DFT results

With GGA-PBEsol, we obtain for Gd3Pt2In3 (P-62m) a magnetization M of 2.66 μB/atom.

Calculations on Rh2MnIn (P4/mmm) with r2SCAN meta-GGA yield a magnetization M of 1.16 μB/atom.

Calculations on MnSnGe (I4mm) with HSE06 hybrid DFT yield a magnetization M of 1.14 μB/atom.

With r2SCAN meta-GGA, we obtain for PtNi6Au (P4/mmm) (under biaxial strain of -0.75% in the (001) plane) a magnetization M of 0.60 μB/atom.

With N12, we obtain for Y2MnCo3 (R-3m) a magnetization M of 0.46 μB/atom.

With DFT-LDA, we obtain for Pt4NiCd (P4/mmm) (remark: doubtful) a magnetization M of 0.21 μB/atom.

Calculations on Co7Ir (P4/mmm) with vdW-DF-C09 yield a magnetization M of 1.56 μB/atom.

Calculations on BaMg2LaMn (P4/mmm) with AM05 yield a magnetization M of 0.32 μB/atom.

Calculations on MoAlF6 (Fm-3m) with HSE06 hybrid DFT yield a magnetization M of 0.38 μB/atom.

Calculations on C10H22MnN4O16P4 (P-1) (at 5 GPa) with mBJ yield a magnetization M of 0.09 μB/atom.

Calculations on Sr2FeNbO6 (C2/m) (uniaxial strain ∥ [010]: +2.4%) with HSE06 hybrid DFT (remark: not the ground state) yield a magnetization M of 0.50 μB/atom.

Calculations on Hf5Mn4Cu (P4/mmm) (+2.4% axial strain along [110] at fixed cross-section) with HSE06 hybrid DFT yield a magnetization M of 0.49 μB/atom.